DFT results

At the r2SCAN meta-GGA level, Mn<sub>2</sub>CuBa<sub>3</sub>O<sub>9</sub> [P6<sub>3</sub>/mmc, no. 194] shows a density of 6.40 g/cm³, an energy above competing phases of 114 meV/atom, a cohesive energy of 5.01 eV/atom and a states at Fermi level of 0.52 per eV per atom.
At the DFT (PBE) level, LaRhAl4Si2 [P4/mmm] shows a net magnetic moment of 0.00 μB per atom.
At the r2SCAN meta-GGA level, ZnMgTh<sub>6</sub>C<sub>2</sub> [Fm-3m, no. 225] shows a formation energy of -0.17 eV per atom.
At the r2SCAN+rVV10 level, Ag<sub>3</sub>K<sub>2</sub>I<sub>5</sub> [P3m1, no. 156] shows a density of 4.54 g/cm³ and a cohesive energy of 2.63 eV/atom.
According to HSE06 hybrid DFT, AlTi3N5 [Cm] has a calculated band gap of 2.02 eV.
At the r2SCAN+U level, FeCoCl<sub>4</sub> [Imma, no. 74] shows a calculated least direct gap of 2.32 eV.
According to r2SCAN meta-GGA, HfMgN<sub>2</sub> [R-3m, no. 166] has a net magnetic moment of 0.00 μB per atom.
According to r2SCAN+U, TaMnF<sub>6</sub> [P-1, no. 2] has a calculated least direct gap of 1.06 eV.
At the r2SCAN meta-GGA level, Mn<sub>3</sub>Ti<sub>3</sub>BP<sub>2</sub> [P-62m, no. 189] shows a bulk modulus of 144 GPa.
At the r2SCAN meta-GGA level, Fe<sub>5</sub>V<sub>2</sub> [P6/mmm, no. 191] shows a net magnetic moment of 1.10 μB per atom.
At the r2SCAN meta-GGA level, Au<sub>2</sub>Gd [P6<sub>2</sub>22, no. 180] shows a volume of 21.8 Å³ per atom.
At the HSE06 hybrid DFT level, BiTeI [P3m1] shows a calculated least direct gap of 1.73 eV. When BiTeI (P-3m1) is measured, the band gap is 0.38 eV.